[r2SCAN] LaYRhPd (No. 216): unscreened plasma energy of free electrons = 5.23 eV, lowest plasmon = 10.14 eV, plasmonic quality −ε1/ε2 at 633 nm = 0.03, sunlight absorbed by an opaque piece = 44 %, daylight through a 10 nm film = 31 %, mean interband ε2 from 800 to 2500 nm = 21
[r2SCAN] RbNaAl2Si2 (No. 99): unscreened plasma energy of free electrons = 1.76 eV, least unscreened plasma energy over polarisations = 0.13 eV, lowest plasmon = 0.57 eV, width of clear window above plasmon = 0.04 eV, sunlight absorbed by an opaque piece = 63 %, daylight through a 10 nm film = 35 %
[r2SCAN] SrSc(BO3)2 (R-3): unscreened plasma energy of free electrons = 0.78 eV, least unscreened plasma energy over polarisations = 0.42 eV, lowest plasmon = 0.52 eV, width of clear window above plasmon = 0.04 eV, sunlight absorbed by an opaque piece = 89 %, daylight through a 10 nm film = 95 %
[r2SCAN] CuAuZn6 (No. 2): unscreened plasma energy of free electrons = 7.24 eV, lowest plasmon = 12.20 eV, plasmonic quality −ε1/ε2 at 633 nm = 0.48, sunlight absorbed by an opaque piece = 27 %, daylight through a 10 nm film = 16 %, width of hyperbolic range = 0.00 eV
[r2SCAN] Hf2Zr3Zn3 (No. 71): unscreened plasma energy of free electrons = 2.06 eV, least unscreened plasma energy over polarisations = 1.78 eV, lowest plasmon = 15.30 eV, sunlight absorbed by an opaque piece = 43 %, daylight through a 10 nm film = 20 %, width of hyperbolic range = 0.00 eV
[r2SCAN] Cu2Au4Ga (No. 139): unscreened plasma energy of free electrons = 6.65 eV, least unscreened plasma energy over polarisations = 6.31 eV, plasmonic quality −ε1/ε2 at 633 nm = 1.0, sunlight absorbed by an opaque piece = 27 %, daylight through a 10 nm film = 35 %, width of hyperbolic range = 0.00 eV
[r2SCAN] PaCuSi (P63/mmc): unscreened plasma energy of free electrons = 1.44 eV, least unscreened plasma energy over polarisations = 1.37 eV, lowest plasmon = 15.80 eV, sunlight absorbed by an opaque piece = 46 %, daylight through a 10 nm film = 23 %, width of hyperbolic range = 0.00 eV
[r2SCAN] TiPd14Sn (No. 123): unscreened plasma energy of free electrons = 3.83 eV, least unscreened plasma energy over polarisations = 3.37 eV, plasmonic quality −ε1/ε2 at 633 nm = 0.53, sunlight absorbed by an opaque piece = 31 %, daylight through a 10 nm film = 19 %, width of hyperbolic range = 0.00 eV
[r2SCAN] Ac3Al4Si6 (P-3m1): unscreened plasma energy of free electrons = 3.90 eV, least unscreened plasma energy over polarisations = 0.99 eV, lowest plasmon = 13.70 eV, sunlight absorbed by an opaque piece = 48 %, daylight through a 10 nm film = 29 %, width of hyperbolic range = 0.12 eV
[r2SCAN] TaPd2Cu (No. 139): unscreened plasma energy of free electrons = 2.99 eV, least unscreened plasma energy over polarisations = 2.56 eV, lowest plasmon = 13.38 eV, sunlight absorbed by an opaque piece = 47 %, daylight through a 10 nm film = 18 %, width of hyperbolic range = 0.00 eV
[r2SCAN] CaMg2Ga6 (No. 191): unscreened plasma energy of free electrons = 6.82 eV, least unscreened plasma energy over polarisations = 5.67 eV, lowest plasmon = 13.73 eV, plasmonic quality −ε1/ε2 at 633 nm = 0.04, sunlight absorbed by an opaque piece = 26 %, daylight through a 10 nm film = 13 %
[r2SCAN] SrCuGa2Si (Imm2): unscreened plasma energy of free electrons = 4.60 eV, least unscreened plasma energy over polarisations = 3.28 eV, lowest plasmon = 13.66 eV, sunlight absorbed by an opaque piece = 45 %, daylight through a 10 nm film = 21 %, width of hyperbolic range = 0.07 eV
[r2SCAN] V2RuGa (No. 216): unscreened plasma energy of free electrons = 2.65 eV, lowest plasmon = 15.96 eV, sunlight absorbed by an opaque piece = 43 %, daylight through a 10 nm film = 10 %, mean interband ε2 from 800 to 2500 nm = 14
[r2SCAN] Ti4VH10 (I4/m): unscreened plasma energy of free electrons = 2.72 eV, least unscreened plasma energy over polarisations = 2.62 eV, lowest plasmon = 12.57 eV, plasmonic quality −ε1/ε2 at 633 nm = 0.20, sunlight absorbed by an opaque piece = 44 %, daylight through a 10 nm film = 29 %
[r2SCAN] Zr2Pt3CuSi4 (No. 115): unscreened plasma energy of free electrons = 3.25 eV, least unscreened plasma energy over polarisations = 1.97 eV, lowest plasmon = 19.80 eV, sunlight absorbed by an opaque piece = 49 %, daylight through a 10 nm film = 24 %, width of hyperbolic range = 0.00 eV
[r2SCAN] Sr2RuRhSi2 (No. 115): unscreened plasma energy of free electrons = 2.93 eV, least unscreened plasma energy over polarisations = 2.86 eV, lowest plasmon = 13.16 eV, plasmonic quality −ε1/ε2 at 633 nm = 0.03, sunlight absorbed by an opaque piece = 54 %, daylight through a 10 nm film = 46 %